Calculations on BaCuAs₂O₇ [No. 14] with r²SCAN+U yield a shear modulus of 30 GPa and a modulus of elasticity in tension of 77 GPa.
Calculations on Zr2InN [P63/mmc] with r²SCAN+rVV10 yield a shear modulus of 89 GPa and a modulus of elasticity in tension of 221 GPa.
Calculations on Ba₂SrC₄N₂ [No. 14] with r2SCAN yield a shear modulus of 25 GPa and a modulus of elasticity in tension of 66 GPa.
Calculations on Lu2O2Se [P-3m1] with r²SCAN+rVV10 yield a shear modulus of 75 GPa and a modulus of elasticity in tension of 190 GPa.
With PBEsol, we obtain for Ni3In2Ga [P-6m2] a shear modulus of 60 GPa and a modulus of elasticity in tension of 156 GPa.
Calculations on Sr3MgGe2O8 [C2/c] with r2SCAN yield a shear modulus of 54.6 GPa and a modulus of elasticity in tension of 138 GPa.
With r2SCAN, we obtain for BaLaGa₃O₇ [No. 35] a shear modulus of 45 GPa and a modulus of elasticity in tension of 117 GPa.
With r2SCAN, we obtain for TiFe₃Co₈Al₄ [No. 221] a shear modulus of 121 GPa and a modulus of elasticity in tension of 302 GPa.
Calculations on Sr3BiN [P63/mmc] with r²SCAN+rVV10 yield a shear modulus of 34 GPa and a modulus of elasticity in tension of 80 GPa.
Calculations on LiSrAsO₄ [No. 173] with r2SCAN yield a shear modulus of 39 GPa and a modulus of elasticity in tension of 98 GPa.
Calculations on Na₂Si₂O₅ [No. 80] with r2SCAN yield a shear modulus of 28 GPa and a modulus of elasticity in tension of 71 GPa. As measured, Na2Si2O5 (amorphous) has a shear modulus of 22.9 GPa and a Young's modulus of 60.3 GPa.
With r²SCAN+U, we obtain for SrTa₂V₂O₁₁ [No. 9] a shear modulus of 42 GPa and a modulus of elasticity in tension of 103 GPa.
Calculations on Ca₂AgO₃ [No. 39] with r2SCAN yield a shear modulus of 55 GPa and a modulus of elasticity in tension of 140 GPa.
With r2SCAN, we obtain for Sc₃Ge₂Se₃ [No. 139] a shear modulus of 53 GPa and a modulus of elasticity in tension of 131 GPa.
Calculations on Gd₂FeIrB₄ [No. 11] with r²SCAN+rVV10 yield a shear modulus of 115 GPa and a modulus of elasticity in tension of 283 GPa.
Calculations on Cs₂NaFeF₆ [No. 225] with r2SCAN yield a shear modulus of 22 GPa and a modulus of elasticity in tension of 55 GPa.
With r²SCAN+U, we obtain for Co₄SiO₈ [No. 216] a shear modulus of 96 GPa and a modulus of elasticity in tension of 246 GPa.
Calculations on ZnTe₂ [No. 205] with r²SCAN+rVV10 yield a shear modulus of 21 GPa and a modulus of elasticity in tension of 56 GPa.
Calculations on In6SnO7(OH)7 [P1] with r2SCAN yield a shear modulus of 63 GPa and a modulus of elasticity in tension of 163 GPa.
With r2SCAN, we obtain for K4CuIn5Se10 [Cc] a shear modulus of 12 GPa and a modulus of elasticity in tension of 30 GPa.
With r2SCAN, we obtain for Sr₂Rh₃Ir₂B₄ [No. 22] a shear modulus of 96 GPa and a modulus of elasticity in tension of 244 GPa.
Calculations on BaIn₂P₂ [No. 194] with r²SCAN+rVV10 yield a shear modulus of 35 GPa and a modulus of elasticity in tension of 87 GPa.
With r²SCAN+rVV10, we obtain for SmCuAsO [No. 129] a shear modulus of 42 GPa and a modulus of elasticity in tension of 110 GPa.
Calculations on La₂Si₂As₂P₃H [No. 4] with r2SCAN yield a shear modulus of 40 GPa and a modulus of elasticity in tension of 99 GPa.
With r2SCAN, we obtain for ZrPtGe [No. 186] a shear modulus of 65 GPa and a modulus of elasticity in tension of 170 GPa.
With LDA, we obtain for Mg₂Ti₆Zn [No. 139] a shear modulus of 37 GPa and a modulus of elasticity in tension of 98 GPa.
Calculations on La₂Cu₂O₅ [No. 2] with r²SCAN+U yield a shear modulus of 64 GPa and a modulus of elasticity in tension of 167 GPa.
With r2SCAN, we obtain for BaPbSi [No. 31] a shear modulus of 14 GPa and a modulus of elasticity in tension of 37 GPa.
With r²SCAN+rVV10, we obtain for Rb₂AgI [No. 123] a shear modulus of 5 GPa and a modulus of elasticity in tension of 13 GPa.
With r²SCAN+U, we obtain for LiCr(TeO₃)₂ [No. 4] a shear modulus of 37 GPa and a modulus of elasticity in tension of 90 GPa.
Calculations on Na₂BiSbSe₄ [No. 8] with r2SCAN yield a shear modulus of 22 GPa and a modulus of elasticity in tension of 53 GPa.
Calculations on NiB₁₂ [No. 166] with r2SCAN yield a shear modulus of 138 GPa and a modulus of elasticity in tension of 336 GPa.